formula	symmetry	case	theory	remark	E$_{m}$ (3D diffusion, without ZPE) [eV]	3D migration energy barrier E$_{m}$ with zero-point correction [eV]
TiSi$_{2}$	Cmcm	interstitial H (H$_{\mathrm{i}}$) diffusion	DFT-r2SCAN	not checked against measurements	0.79	0.76